compound; space group; functional; result
GaY₈Ge₃Se₄; R3̄m; r2SCAN+rVV10; "average Bader charge of Y 1.73 e; average Bader charge of Ga -1.81 e; average Bader charge of Ge -2.03 e; average Bader charge of Se -1.48 e"
Pt2PdAl; Fmmm; DFT-r2SCAN; "interband ε2 at 0.5 eV 66; interband ε2 at 0.75 eV 56; interband ε2 at 1 eV 27; interband ε2 at 1.25 eV 24; interband ε2 at 1.5 eV 25; interband ε2 at 2 eV 34"
BaMgAu2Al; I-4m2; DFT-r2SCAN; "reflectance (λ = 450 nm) 59 %; reflectance (λ = 550 nm) 65 %; reflectance (λ = 633 nm) 70 %; reflectance (λ = 650 nm) 69 %"
AlCu₂RuSc₄; R3̄m; DFT-r2SCAN; "interband ε2 at 0.5 eV 96; interband ε2 at 0.75 eV 53; interband ε2 at 1 eV 24; interband ε2 at 1.25 eV 14; interband ε2 at 1.5 eV 11; interband ε2 at 2 eV 16"